Simulation summary

At the r2SCAN+rVV10 level, the band of the bend of OH bonded to Si (mixed with the Si-O stretch of OH bonded to Si; motion of the slab's own bonds; the lower in wavenumber of 2 such; one mode per cell) at the reacting site before the step O-H* + SiHCl3 → O-SiHCl2* + HCl on amorphous SiO2 with 4.1 OH per nm² (1.5 nm² cell) (remark: such values missed their lab check in r2SCAN+rVV10; one small patch, and a learned potential made the glass; less sure, as it couples to atoms that were held) shows a harmonic normal-mode frequency of 830 cm-1.